DFT results

formula & system & method & remark & shortest bond length Al-N [Å] & longest bond length Al-N [Å] & bond length Al-Cl (to the adsorbate) [Å] \\
\hline
AlN(0001), with three F for every four top Al atoms & surface Al atom (bonded to 3 N, and to Cl of the adsorbate; 1.8 Å below the adsorbate-free surface's top heavy atom; one of 2 alike) beside intact adsorbed BCl3, coverage 1.00 per nm² & r²SCAN+rVV10 & the slab has an unscreened polarization field; a bond of the surface opens & 1.85 & 1.87 & 2.30 \\